formula, case, functional, remark, "integrated molar absorption coefficient summed over their IR stretching bands (before the step, field normal to the surface) [km/mol]"
(110) surface of silicon covered by hydrogen atoms, "those unreacted Si-H bonds that were held in place (9 per cell) around the step H* + H* → H2(g) (at two bonded surface atoms (Ge-H and Ge-H)), lateral cell size 1.3 nm²", finite-field PBEsol, not checked against measurements; each bond is taken as a local mode, 68